{"formula": "RuGeSi", "sg": "P4/nmm", "xc": "BLYP", "remark": "without LO-TO splitting", "ω_max(Γ) [cm-1]": 388}
{"formula": "Mg2La3Au3Sn (010)", "sg": "Amm2", "case": "film 6.5 angstroms in thickness", "xc": "DFT-PBEsol", "surface energy σ [J/m^2]": 1.2}
{"formula": "Ti2NSb", "sg": "P63/mmc", "xc": "DFT-r2SCAN", "average DOS within approximately ±0.2 eV of the Fermi level [states/eV per atom]": 0.481}
{"formula": "Fe3Ga", "case": "film, in (10-10) orientation,, ~13 Å thick, outermost Fe replaced by Co", "xc": "DFT-PBEsol", "calculated band gap [eV]": 0.0}
{"formula": "In6Se7S", "sg": "R-3m", "case": "pair in the middle configuration", "xc": "r2SCAN+D3(BJ)", "shortest S–S distance [Å]": 5.638}
{"formula": "Sr2PdAg3Sb4", "sg": "P-4m2", "xc": "DFT-PBEsol", "average DOS within approximately ±0.4 eV of the Fermi level [states/eV per atom]": 0.349}
{"formula": "zirconium germanate (ZrGeO4)", "sg": "P2_1/c", "case": "(010)-oriented surface, film 9.3 angstroms in thickness", "xc": "DFT-PBEsol", "surface energy σ [J/m^2]": 1.1}
{"formula": "Cd4HgSe2Te3", "sg": "R3m", "case": "(010) surface, 6.7 Å film", "xc": "DFT-PBEsol", "electron affinity (EA) [eV]": 4.0}
{"formula": "chalcopyrite CuGaS2", "sg": "I-42d", "case": "Fe substituting for Ga, 1 in 8", "xc": "DFT-r2SCAN", "unit-cell edge length a [Å]": 5.315, "unit-cell edge length c [Å]": 10.52, "average distance from the impurity site to the 4 nearest atoms [Å]": 2.289, "volume change per atom [%]": -0.110}
{"formula": "fcc iridium (311)", "case": "film 13.9 angstroms in thickness", "experiment": "Ir (fcc, Fm-3m): work function = 5.27 eV", "xc": "DFT-r2SCAN", "WF [eV]": 5.3}
{"formula": "Hf2VS4Te2", "case": "neutral vanadium-on-Te antisite in a sheet, relative to the pure elements, supercell of 27 atoms", "xc": "DFT-HSE06", "remark": "doubtful: it includes the strain energy of another functional's geometry", "E_form [eV]": 1.5}
{"formula": "CsPdCl3", "sg": "Ibam", "case": "Au_Pd, sublattice concentration 1/8", "xc": "DFT-PBEsol", "total magnetic moment per cell [μ_B]": 1, "highest spin moment of any atom [μ_B]": 0.396}
{"formula": "IrGe2 (110)", "sg": "Fm-3m", "case": "film 16.7 angstroms in thickness", "xc": "r2SCAN+SOC", "WF [eV]": 4.8}
{"formula": "WMoGeSi3", "sg": "P4/mmm", "xc": "r2SCAN+D3(BJ)", "average DOS within approximately ±0.4 eV of the Fermi level [states/eV per atom]": 0.117}
{"formula": "RbCrI3 (100)", "sg": "C2/m", "case": "film 6.8 angstroms in thickness", "xc": "DFT-PBEsol", "WF [eV]": 3.6}
{"formula": "WRu3Si2", "sg": "P4/mmm", "case": "neutral V_Ru (13-fold site), 24-atom supercell", "xc": "DFT-r2SCAN", "average outward displacement of the defect's nearest neighbors [Å]": -0.022, "largest atomic shift in the host crystal [Å]": 0.090}